According to r2SCAN+D3(BJ), the CaSn₂Bi₂ (101̄1) surface (R3̄m) (11.6 Å thick film) has a work function of 4.31 eV.
At the GGA-PBEsol level, a S dopant on a P site in SrFe₂P₄ (I4/mmm) (1/16 substitution) shows a density of states within about 0.4 eV of the Fermi level of 0.562 states/eV per atom.
According to PET-MAD-S 1.6 (machine-learned potential), the (110) surface of VWSi4 (P4/mmm) (9.0 Å film) has a surface energy of 2.40 J/m2.
At the optB86b-vdW level, a sheet of Bi2PoSe2 (R3m) (1 layer) (remark: doubtful) shows an electron affinity of 5.27 eV.
According to HISS, a (100) film of Fe3Ir (about 8 Å thick ({0001} on the underlying hexagonal axes)) has a net magnetic moment of 2.58 μB/atom.
According to r2SCAN+SOC, MgSnP (R3̄m) has a density of states within about 0.2 eV of the Fermi level of 0.013 states/eV per atom.
At the r2SCAN+D3(BJ) level, an Ag dopant on a Se site in β-GaSe (P6₃/mmc) (1/16 substitution) (remark: doubtful: the moment doesn't fit the electron count, so bands are partly filled on this k-mesh) shows a net spin moment of the cell of 0.778 μB and a largest spin moment on one atom of 0.079 μB.
At the SevenNet-0 (machine-learned potential) level, a Se dopant on an O site (2-fold site) in IrCu₂O₅ (C2/c) (1/30 substitution) shows a substitution energy of 2.44 eV.
At the r2SCANh level, Ba₂UMnS₄O₂ (I4/mmm) (remark: doubtful: it includes the strain energy of another functional's geometry) shows an energy of mixing from Ba2UMnO6 and Ba2UMnS6 in the Fm-3m structure of -88.76 meV/atom.
According to r²SCAN, Se substituting for P (next to 1 B) in Al2BP2As (P3m1) (1 in 18) has a lattice constant a of 3.709 Å, a lattice constant c of 9.264 Å, a mean distance from the doped site to its nearest neighbour of 2.149 Å and a change in volume per atom of 0.187 %.
At the r²SCAN level, the (101) surface of La3Cr2N6 (I4/mmm) (7.5 Å film) (remark: doubtful) shows a largest spin moment on one atom of 1.769 μB.
At the LDA level, Te₂Br (Pnma) shows a theoretical gap between filled and empty levels of 0.130 eV.
At the GGA-PBEsol level, La₃YRu₄Pb₄Si₄ (Cm) shows a volume of 21.5 Å³/atom.
At the optB88-vdW level, Y₂PTe (R3̄m) shows a density of states within about 0.4 eV of the Fermi level of 0.361 states/eV per atom.
At the GGA-PBEsol level, a Mo dopant on an In site (site 1 of 2) in super-Cmcm InSb (1/12 substitution) shows a density of states within about 0.4 eV of the Fermi level of 0.439 states/eV per atom, a spin polarisation near the Fermi level of 2.10 %, a net spin moment of the cell of 2.073 μB and a largest spin moment on one atom of 1.767 μB.
According to GGA-PBEsol, Ga₂B₃P₅ (Cm) (remark: doubtful) has a mean electron effective mass of 0.36 m_e.
According to r²SCAN, a neutral In antisite on the Ga site (site 1 of 3) in In₄Ga₃PAs₆ (P1) (relative to the pure elements, supercell of 28 atoms) has a formation energy of 0.16 eV.
At the r²SCAN level, Sn substituting for Al in AgAlSiO4 (I-4) (1 in 5) shows a net spin moment of the cell of 0.964 μB and a largest spin moment on one atom of 0.219 μB.
At the MACE-MPA-0 (machine-learned potential) level, Zn₄HfSn₃O₁₂ (P1̄) shows an elastic Debye temperature of 495.6 K.
According to r²SCAN, the Zr₃Ag₅ (110) surface (P4/mmm) (11.8 Å thick film) has a work function of 4.19 eV.
At the GGA-PBEsol level, the CaTlSbCl₆ (112̄0) surface (P312) (10.5 Å thick film) shows a theoretical band gap of 2.89 eV.
At the r²SCAN level, La₃Ga₃Ge (Imm2) shows a density of states within about 0.4 eV of the Fermi level of 0.668 states/eV per atom.
According to r²SCAN, the (110) surface of Zr5RuCo4 (P4/mmm) (4.5 Å film) has a surface energy of 1.91 J/m2.
At the HSE06 level, a neutral Al antisite on the Pd site in HfPdNiAl (P6̄m2) (32-atom supercell) shows a density of states within about 0.4 eV of the Fermi level of 0.344 states/eV per atom.